First-principles data

crystal & system & functional & remark & specific surface energy [J m⁻²] \\
\hline
delta′-NTi₂(001) & thickness t = 11.0 Å & PBE & doubtful: it includes the strain energy of another functional's geometry & 1.88 \\